We ran DFT (r2SCAN) on Zr6CoSb2 (space group P-62m) and found that its formation energy is -0.6 eV per atom. When TlSc(SO4)2 (space group P-3m1) is calculated with r²SCAN+rVV10, the formation energy is -2.0 eV per atom. When Ba2BiIrO6 (space group R-3, no. 148) is calculated with DFT (r2SCAN), the formation energy is -1.9 eV per atom. We ran hybrid DFT (HSE06) on KNaTiO3 (space group C2/c, no. 15) and found that its formation energy is -2.5 eV per atom.